Computed values

Cu (Fm-3m), ordered Ir-for-Cu substitution (1 per 16 Cu sites), Cu₁₅Ir, neutral, Im-3m symmetry / r2SCAN meta-GGA (remark: good to about 1 Å³) / volume change per Ir atom (from the pure host): 3.5 Å³